DFT results

According to r2SCAN-L, HfLaNbO6 in P-31c has a hole effective mass (harmonic mean over directions) of 2.110 m0.